DFT results

| Compound | Space group | Method | Result |
|---|---|---|---|
| YFeF6 | P42/m | r²SCAN | net magnetic moment μ 0.62 μ_B/atom |
| AgCu2AuSn2 | I4mm | LAK | formation energy 0.10 eV atom⁻¹ |